Simulation summary

When GeSi3O8 (P3) (under 6 GPa pressure) is calculated with r2SCAN, the lattice constant a is 4.788 Å, the lattice constant c is 8.668 Å, the density is 2.749 g/cm³, the mean distance to the nearest neighbour is 1.606 Å, the shortest distance from Si to its first shell of neighbours is 1.585 Å and the longest distance from Si to its first shell of neighbours is 1.611 Å.
We ran LDA on Mg3Y2As4 (P-43m) (+1.5% (001) biaxial strain) and found that its volume is 28 Å³/atom.
We ran MACE-MPA-0 (machine-learned potential) on a sheet of SnBiSbTe4 (+1% biaxial strain in its plane) and found that its energy relative to the unstrained cell is 1.148 meV/atom and its mean in-plane stress, positive in tension is 0.747 N/m.
When NbCo2Pt (P4/mmm) (+1% uniaxial strain along [110]) is calculated with PET-OMat-S (machine-learned potential), the volume is 13 Å³/atom.
When GaAl3As3Sb (R3m) is calculated with r2SCAN, the hole mass (harmonic mean over directions) is 0.250 m_e, the shear modulus (Hill average) is 41.16 GPa, the Young's modulus (Hill average) is 102.8 GPa, the elastic constant C11 is 129.8 GPa and the elastic constant C12 is 39.70 GPa.
We ran PBEsol on InAsNi2O6 (R3) and found that its theoretical band gap is 0.2 eV.
When Ho2V4Rh (Cmcm) is calculated with PBE, the volume is 18 Å³/atom.
We ran HSE06@PBE on a 2D sheet of MoSe2 and found that its ionization energy is 5.4 eV.
When InAlN2 (P3m1) is calculated with PBE+D3, the theoretical band gap is 0.9 eV. In the lab, Al0.5In0.5N (alloy, wurtzite, P63mc) shows an optical gap of 2.56 eV (film, sputtered on sapphire, degenerate n-type 10^20-10^21 cm-3, Burstein-Moss shifted).
When InGaN2 (Cm) (-1.5% uniaxial deformation along [010], cell otherwise fixed) is calculated with PBEsol (remark: doubtful: the gap is so narrow that the bands may be inverted), the mean electron mass is 0.06 m_e.
When RhCoAl2 (P4/mmm) is calculated with LAK (remark: doubtful: it includes the strain energy of another functional's geometry), the energy of formation is -0.8 eV/atom.
When GeSi2O6 (C222) (-1.5% strain applied along the [001] axis) is calculated with HSE06@PBE, the theoretical smallest direct gap is 6.646 eV.